Calculated properties

the gas-phase dissociative electron attachment e⁻ + ZrCp(NMe2) → Zr(NMe2) + Cp⁻ was studied in CCSD(T)//ωB97X-D3(BJ) (remark: not checked against measurements; a ground state's spin is unsure), where its thermochemical threshold energy at 0 K equals 2.59 eV. the gas-phase dissociative ionization e⁻ + ZrH(iPr)3 → ZrH(iPr)2 + iPr⁺ + 2 e⁻ was studied in PBE0-D3(BJ)//ωB97X-D3(BJ) (remark: not checked against measurements), where its thermochemical threshold energy at 0 K equals 10.03 eV. Within CCSD(T)//ωB97X-D3(BJ), the gas-phase dissociative ionization e⁻ + WCl4(OH) → WCl3(OH) + Cl⁺ + 2 e⁻ (remark: not checked against measurements) is found to have a thermochemical threshold energy at 0 K of 16.06 eV. the gas-phase dissociative electron attachment e⁻ + Hf(GeH3)(NMe2)3 → Hf(NMe2)3 + GeH3⁻ was studied in B2GP-PLYP-D3(BJ)//ωB97X-D3(BJ) (remark: not checked against measurements), where its thermochemical threshold energy at 0 K equals 1.78 eV. the gas-phase dissociative ionization e⁻ + MnCp(CO)(NH3) → MnCp(NH3) + CO⁺ + 2 e⁻ was studied in B2GP-PLYP-D3(BJ)//ωB97X-D3(BJ) (remark: not checked against measurements; a ground state's spin is unsure; spin-contaminated), where its thermochemical threshold energy at 0 K equals 14.66 eV. Within PBE0-D3(BJ)//ωB97X-D3(BJ), the gas-phase dissociative ionization e⁻ + CoCp(CO)(thf) → Co(CO)(thf) + Cp⁺ + 2 e⁻ (thf: tetrahydrofuran) (remark: not checked against measurements; a ground state's spin is unsure) is found to have a thermochemical threshold energy at 0 K of 11.25 eV. dissociative electron attachment to gas-phase CoI(CO)3 producing CoI(CO)2⁻ and CO was studied in CCSD(T)//ωB97X-D3(BJ) (remark: not checked against measurements; some of this molecule's thresholds have a large triples correction; a ground state's spin is unsure), where its thermochemical threshold energy at 0 K equals -1.03 eV. the gas-phase ion-pair formation e⁻ + Y(NH2)(OEt)2 → Y(NH2)(OEt)⁺ + OEt⁻ + e⁻ was studied in ωB97M-V//ωB97X-D3(BJ) (remark: not checked against measurements), where its thermochemical threshold energy at 0 K equals 8.64 eV. Within CCSD(T)//ωB97X-D3(BJ), the gas-phase ion-pair formation e⁻ + HfF4(PH3) → HfF3(PH3)⁺ + F⁻ + e⁻ (remark: not checked against measurements) is found to have a thermochemical threshold energy at 0 K of 9.73 eV. the gas-phase ion-pair formation e⁻ + PtMe3(NH2) → PtMe3⁺ + NH2⁻ + e⁻ was studied in ωB97M-V//ωB97X-D3(BJ) (remark: not checked against measurements), where its thermochemical threshold energy at 0 K equals 8.45 eV. Within ωB97M-V//ωB97X-D3(BJ), the gas-phase dissociative ionization e⁻ + Mg(EtCp)(NH2) → Mg(NH2) + EtCp⁺ + 2 e⁻ (remark: not checked against measurements; a ground state's spin is unsure) is found to have a thermochemical threshold energy at 0 K of 11.48 eV. the gas-phase ion-pair formation e⁻ + HfF2(NMe2) → HfF2⁻ + NMe2⁺ (rearranged) + e⁻ was studied in r2SCAN-D4//ωB97X-D3(BJ) (remark: not checked against measurements), where its thermochemical threshold energy at 0 K equals 9.18 eV. Within r2SCAN-D4//ωB97X-D3(BJ), the gas-phase dissociative electron attachment e⁻ + V(OH)(OEt)3 → V(OH)(OEt)2⁻ + OEt (remark: not checked against measurements; a structure keeps a stray imaginary mode) is found to have a thermochemical threshold energy at 0 K of 3.04 eV. the gas-phase ion-pair formation e⁻ + Ni(CO)2(NCMe) → Ni(CO)(NCMe)⁻ (rearranged) + CO⁺ + e⁻ (NCMe: acetonitrile) was studied in ωB97M-V//ωB97X-D3(BJ) (remark: not checked against measurements; the double hybrid and the other functionals disagree), where its thermochemical threshold energy at 0 K equals 14.95 eV. the gas-phase dissociative ionization e⁻ + PdCp2 → PdCp⁺ + Cp + 2 e⁻ was studied in ωB97M-V//ωB97X-D3(BJ) (remark: not checked against measurements; a ground state's spin is unsure), where its thermochemical threshold energy at 0 K equals 9.30 eV. Within ωB97M-V//ωB97X-D3(BJ), the gas-phase dissociative ionization e⁻ + Pt(OH)(acac) → Pt(OH) + acac⁺ (rearranged) + 2 e⁻ (acac: acetylacetonato) (remark: not checked against measurements) is found to have a thermochemical threshold energy at 0 K of 11.70 eV. Within PBE0-D3(BJ)//ωB97X-D3(BJ), the gas-phase dissociative ionization e⁻ + MgCp(SiMe3) → Mg(SiMe3) + Cp⁺ + 2 e⁻ (remark: not checked against measurements) is found to have a thermochemical threshold energy at 0 K of 11.73 eV. the gas-phase dissociative electron attachment e⁻ + Hdmamp → CH3C(CH2)(CH3)OH⁻ + NMe2 (parent molecule: 1-dimethylamino-2-methyl-2-propanol) was studied in CCSD(T)//ωB97X-D3(BJ) (remark: not checked against measurements), where its thermochemical threshold energy at 0 K equals 2.75 eV. the gas-phase dissociative ionization e⁻ + WCl5(OSiMe3) → WCl5 + OSiMe3⁺ (rearranged) + 2 e⁻ was studied in B2GP-PLYP-D3(BJ)//ωB97X-D3(BJ) (remark: not checked against measurements), where its thermochemical threshold energy at 0 K equals 9.81 eV. the gas-phase dissociative ionization e⁻ + GaMePh → GaMe + Ph⁺ + 2 e⁻ was studied in CCSD(T)//ωB97X-D3(BJ) (remark: not checked against measurements), where its thermochemical threshold energy at 0 K equals 10.12 eV. the gas-phase ion-pair formation e⁻ + Sn(NMe2)4 → Sn(NMe2)3⁻ + NMe2⁺ (rearranged) + e⁻ was studied in r2SCAN-D4//ωB97X-D3(BJ) (remark: not checked against measurements), where its thermochemical threshold energy at 0 K equals 5.80 eV. Within CCSD(T)//ωB97X-D3(BJ), the gas-phase dissociative ionization e⁻ + WFCl4 → WCl4⁺ + F + 2 e⁻ (remark: not checked against measurements) is found to have a thermochemical threshold energy at 0 K of 12.42 eV. Within r2SCAN-D4//ωB97X-D3(BJ), the gas-phase dissociative electron attachment e⁻ + CoCp(vtms) → CoCp⁻ + SiMe3(vinyl) (vtms: vinyltrimethylsilane) (remark: not checked against measurements; a structure keeps a stray imaginary mode) is found to have a thermochemical threshold energy at 0 K of 1.35 eV. Within CCSD(T)//ωB97X-D3(BJ), the gas-phase dissociative electron attachment e⁻ + SnMe2(tBu) → SnMe2⁻ + tBu (remark: not checked against measurements) is found to have a thermochemical threshold energy at 0 K of 0.60 eV. electron-impact ion-pair formation NbCl5(THF) → NbCl4(THF)⁺ + Cl⁻ in the gas phase (thf: tetrahydrofuran) was studied in B2GP-PLYP-D3(BJ)//ωB97X-D3(BJ) (remark: not checked against measurements), where its thermochemical threshold energy at 0 K equals 6.46 eV. the gas-phase dissociative ionization e⁻ + Co(NH2)(cod) → Co(NH2)⁺ + cod + 2 e⁻ (cod: 1,5-cyclooctadiene) was studied in r2SCAN-D4//ωB97X-D3(BJ) (remark: not checked against measurements), where its thermochemical threshold energy at 0 K equals 9.72 eV. Within CCSD(T)//ωB97X-D3(BJ), the gas-phase ion-pair formation e⁻ + GaCl2(NMe2) → GaCl2⁻ + NMe2⁺ (rearranged) + e⁻ (remark: not checked against measurements) is found to have a thermochemical threshold energy at 0 K of 5.97 eV. Within ωB97M-V//ωB97X-D3(BJ), the gas-phase dissociative ionization e⁻ + Te(NEt2)(OH) → Te(OH)⁺ + NEt2 + 2 e⁻ (remark: not checked against measurements) is found to have a thermochemical threshold energy at 0 K of 10.54 eV. Within ωB97M-V//ωB97X-D3(BJ), the gas-phase dissociative ionization e⁻ + Pt(CO)3(py) → Pt(CO)2(py)⁺ + CO + 2 e⁻ (py: pyridine) (remark: not checked against measurements) is found to have a thermochemical threshold energy at 0 K of 7.53 eV. Within PBE0-D3(BJ)//ωB97X-D3(BJ), the process e⁻ + GeH3(hmds)(g) → GeH3(g) + hmds⁺(g, rearranged) + 2 e⁻ (hmds: bis(trimethylsilyl)amido) (remark: not checked against measurements) is found to have a thermochemical threshold energy at 0 K of 9.28 eV. Within B2GP-PLYP-D3(BJ)//ωB97X-D3(BJ), the gas-phase dissociative electron attachment e⁻ + Cr(CO)4(NCMe) → Cr(CO)4⁻ + MeCN (NCMe: acetonitrile) (remark: not checked against measurements; spin-contaminated) is found to have a thermochemical threshold energy at 0 K of -0.08 eV. OAc⁻ formation from Sc(OAc)3 by gas-phase DEA with loss of neutral Sc(OAc)2 was studied in ωB97M-V//ωB97X-D3(BJ) (remark: not checked against measurements), where its thermochemical threshold energy at 0 K equals 2.56 eV.